{"formula": "polar orthorhombic (Pca21) HfO2 with Ta on 6.25% of the cation sites and N on 3.12% of the anion sites", "case": "stress-free, one quasi-random Hf30Ta2O62N2 cell, lowest unconstrained path found for polarization reversal in 32 formula units", "xc": "r²SCAN", "remark": "not checked against measurements", "switching barrier [meV per formula unit]": 66.2}